DFT results

Formula, Symmetry, System, Functional, Remark, Result
ZrMnRh2, Fm-3m, "neutral Mn-on-Rh antisite, 32-atom cell", DFT (r2SCAN), -, mean outward shift of the defect site's first shell of neighbours 0.028 Å; largest shift of a host atom 0.038 Å
monoclinic Sn3GaCuO8, Cm, "neutral missing Sn atom (VSn) (site 1 of 2), 26-atom cell", DFT (r2SCAN), -, mean outward shift of the defect site's first shell of neighbours 0.162 Å; largest shift of a host atom 0.748 Å
W3ReS2Se6, Pm, "neutral Se vacancy (site 5 of 6), 24-atom cell", r2SCAN+rVV10, -, mean outward shift of the defect site's first shell of neighbours 0.036 Å; largest shift of a host atom 0.264 Å
LaYGaAl, F-43m, "neutral La-on-Y antisite, 32-atom cell", DFT (r2SCAN), -, mean outward shift of the defect site's first shell of neighbours 0.057 Å; largest shift of a host atom 0.060 Å
trigonal TiZr4HfN6, P3m1, "neutral missing Zr atom (VZr) (site 2 of 4), 36-atom cell", DFT (r2SCAN), -, mean outward shift of the defect site's first shell of neighbours 0.088 Å; largest shift of a host atom 0.093 Å
trigonal ordered HfTa0.5Nb1.5C3, P-3m1, "neutral missing Nb atom (VNb) (site 1 of 2), 36-atom cell", DFT (r2SCAN), -, mean outward shift of the defect site's first shell of neighbours 0.071 Å; largest shift of a host atom 0.089 Å
Pt4GaSi, P4/mmm, "neutral Si vacancy, 24-atom cell", DFT (r2SCAN), -, mean outward shift of the defect site's first shell of neighbours -0.047 Å; largest shift of a host atom 0.047 Å
Sr3NbFe2O9, P-3m1, "neutral Sr vacancy (site 2 of 2), 45-atom cell", DFT (r2SCAN), -, mean outward shift of the defect site's first shell of neighbours 0.086 Å; largest shift of a host atom 0.096 Å
rhombohedral Cu2MnTeO6, R3, "neutral antisite Mn on the Te sublattice (MnTe), 40-atom cell", DFT (PBEsol), doubtful, mean outward shift of the defect site's first shell of neighbours -0.170 Å; largest shift of a host atom 0.651 Å
rhombohedral strontium disilicide, R-3m, "neutral missing Sr atom (VSr), 24-atom cell", DFT (r2SCAN), -, mean outward shift of the defect site's first shell of neighbours -0.022 Å; largest shift of a host atom 0.119 Å
cubic InRhFeHf, F-43m, "neutral missing Rh atom (VRh), 32-atom cell", DFT (r2SCAN), -, mean outward shift of the defect site's first shell of neighbours -0.062 Å; largest shift of a host atom 0.117 Å
Sr2Zn4AlGe3, P-4m2, "neutral Sr vacancy, 30-atom cell", DFT (r2SCAN), -, mean outward shift of the defect site's first shell of neighbours -0.043 Å; largest shift of a host atom 0.087 Å
tetragonal Al2Pd9Ti, P4/mmm, "neutral antisite Pd on the Al sublattice (PdAl), 48-atom cell", DFT (r2SCAN), -, mean outward shift of the defect site's first shell of neighbours 0.037 Å; largest shift of a host atom 0.053 Å
tetragonal AuPdZr4, P4/mmm, "neutral missing Pd atom (VPd), 24-atom cell", DFT (r2SCAN), -, mean outward shift of the defect site's first shell of neighbours -0.045 Å; largest shift of a host atom 0.045 Å
triclinic ordered Si3.5Ge1.5C2, P1, "neutral missing Si atom (VSi) (site 2 of 7), 28-atom cell", DFT (r2SCAN), doubtful: the result may have an error that comes from the set-up or the analysis, mean outward shift of the defect site's first shell of neighbours 0.211 Å
tetragonal CuHf2As4, P-4m2, "neutral antisite As on the Cu sublattice (AsCu), 28-atom cell", DFT (r2SCAN), -, mean outward shift of the defect site's first shell of neighbours 0.148 Å; largest shift of a host atom 0.174 Å